First-principles data

* H-covered Si(110), reaction GaCH3(g) + H* → GaH(CH3)* (insertion in a surface bond) at a surface Si atom, 1.25 nm² cell: r2SCAN+rVV10 (remark: not checked against measurements) intrinsic activation energy (adsorbed state to transition state) 0.43 eV, TS energy relative to isolated reactants 0.10 eV, reverse barrier 1.45 eV, overall reaction barrier, taken as the largest uphill energy difference from any earlier to any later state 0.43 eV